| crystal | symmetry | theory | result |
|---|---|---|---|
| Zn2Pt4ScYSr2 | C222, #21 | PET-MAD-S 1.6 (machine-learned potential) | volume 22.0 A^3/atom |
| PdTa3 | Pm-3n, #223 | GGA-PBEsol | volume 16.9 A^3/atom |
| Li2Nb2Se3Te | P3m1 | DFT-LDA | bulk modulus B 72 GPa |
| FeRuZrSi | F-43m, #216 | HLE17 | calculated minimum direct band gap 0.274 eV |